Ba4 C2 Cu1 Li1 O10 [#121]; M06-2X; calculated VBM–CBM gap: 6.17 eV
Au1 La1 Se2 [#58], using the LaAuS2 cell parameters; GW (G₀W₀@r²SCAN); calculated min. direct gap: 1.917 eV
Ga1 Ti3 Zn2 [#123]; r²SCAN; ΔE_f: -0.33 eV/atom
Fe1 Ir1 Mn1 Sn1 [#47]; MS-B86bl; ΔE_f: -0.14 eV/atom
Ge1 La1 Zn3 [#107]; GGA-PBEsol; crystal density: 7.238 g/cm^3; average nearest-neighbor distance ⟨d_NN⟩: 2.618 Å; lattice constant a: 4.187 Å; c-axis lattice parameter: 10.67 Å; ⟨d_NN⟩ (Zn site, 5-fold coordination): 2.577 Å
Hg2 O2 Pb1 S2 Sr1 [#156]; DFT-LDA (remark: doubtful: it includes the strain energy of another functional's geometry); ΔE_f: -1.14 eV/atom
Ti1 Zn2 Zr1 [#225]; GGA-PBEsol (remark: doubtful); mean Fermi velocity ⟨v_F⟩: 2.785 10⁵ m/s
wurtzite AlN [P63mc]; r²SCANh; calculated min. direct gap: 5.646 eV; vs expt.: band gap = 6.2 eV (2H, direct)